Computed values

Hg₃B₄O₈ [P1̄] by r2SCAN+rVV10 => bulk modulus 37 GPa
Tl₂YAuTe₃ [P1̄] by r2SCAN+rVV10 => bulk modulus 34 GPa
ScPd2 [Immm] by r2SCAN => bulk modulus 134 GPa
arsenopyrite-type FeSbS by PBE => bulk modulus 107 GPa
ordered Cs₀.₅Li₀.₅F [C2/c] by PBE => bulk modulus 26 GPa
LuCoC₂ [Amm2] by r2SCAN => bulk modulus 189 GPa
Au3Zn [P4/mbm] by r2SCAN => bulk modulus 136 GPa
Ca2Cr2Ge2C [I4/mmm] by r2SCAN+rVV10 => bulk modulus 82 GPa
Pt₂ZrAl [P6₃/mmc] by r2SCAN => bulk modulus 192 GPa
CaRu₂As₂ [I4/mmm] by r2SCAN => bulk modulus 104 GPa
cubic Laves phase ScAl₂ by PBE => bulk modulus 88 GPa
Cs₃Rb₄K₂As₃ [P3̄m1] by r2SCAN+rVV10 => bulk modulus 17 GPa
Mo4CrGeB2 [I4/mcm], no spin by r2SCAN => bulk modulus 272 GPa
Mg₃Ge₂O₅(OH)₄ [P31m] by r2SCAN+rVV10 => bulk modulus 62 GPa
Rb2Sn2O5 [C2/m] by r2SCAN+rVV10 => bulk modulus 59 GPa
Ac₂CdTe₄ [Fd3̄m] by r2SCAN+rVV10 => bulk modulus 39 GPa
BaBe₂N₂ [I4/mmm] by r2SCAN+rVV10 => bulk modulus 143 GPa
TlSmTe₂ [R3̄m] by r2SCAN+rVV10 => bulk modulus 35 GPa
CeCu₂Ge₂ [I4/mmm] by PBE => bulk modulus 96 GPa
GaRh3Se5 [Pmn21] by r2SCAN+rVV10 => bulk modulus 126 GPa
Sc₃ZnN [Pm3̄m] by r2SCAN => bulk modulus 114 GPa
KV(BO₃)₂ [R3̄] by r2SCAN+rVV10 => bulk modulus 69 GPa
Gd₂Nb₃N₅ [P6₃/mmc] by r2SCAN => bulk modulus 256 GPa
Th₃Ir₂AuGa₃ [P6̄2m] by r2SCAN => bulk modulus 131 GPa